Simulation summary

We ran LDA+SOC on VMn2Ge (space group P4/mmm, no. 123) (+2.4% isotropic strain within the (100) plane) and found that its magnetic moment per atom is 0.20 μ_B/atom.
When Mn2S3 (space group R-3c) (at 1.5 GPa) is calculated with PBEsol, the magnetic moment per atom is 0.00 μ_B/atom.
We ran mBEEF on Pt10CuNi (space group P2/m, no. 10) and found that its magnetic moment per atom is 0.15 μ_B/atom.
When NdHI2 (space group R3m, no. 160) is calculated with mTASK (remark: not the ground state), the magnetic moment per atom is 0.75 μ_B/atom.
When Pu4As3P (space group Pm-3m, no. 221) (+0.5% isotropic strain within the (001) plane) is calculated with HSE06 (remark: doubtful: the cells may be in different spin or electronic states, so their differences needn't come from the stated change), the magnetic moment per atom is 2.49 μ_B/atom.
When HfFe6Ge6 (space group P6/mmm) is calculated with WC, the magnetic moment per atom is 0.60 μ_B/atom.
When SmNi2Sb2 (space group I4/mmm, no. 139) is calculated with r²SCAN+SOC (remark: not the ground state), the magnetic moment per atom is 1.14 μ_B/atom.
We ran LDA (VWN) on MgMnCoPt (space group F-43m, no. 216) (cell parameters taken from MgMnRhPt) and found that its magnetic moment per atom is 1.12 μ_B/atom.
We ran PBEsol on MnNbRh2 (space group P4/mmm) and found that its magnetic moment per atom is 0.97 μ_B/atom.
We ran r²SCAN+rVV10 on TiV2SSe5 (space group P3m1, no. 156) and found that its magnetic moment per atom is 0.23 μ_B/atom.
We ran r2SCAN on MnFe4Al3 (space group P4/mmm) (+1% uniaxial strain along [001]) (remark: doubtful: it relaxed to a cell whose proportions differ from the given one's by over 8%) and found that its magnetic moment per atom is 1.56 μ_B/atom.
We ran TM on ScMnPt2 (space group P4/mmm, no. 123) and found that its magnetic moment per atom is 0.97 μ_B/atom.